Calculated properties

RPBE//rev-vdW-DF2 run on formation of cyclo[C(CHCH)CCCHCHCH]* and H* from cyclo[C(CHCH)CCHCHCHCH]* on the Mo(321) facet (remark: not checked against measurements) finished: reaction energy (each species adsorbed separately) = -1.05 eV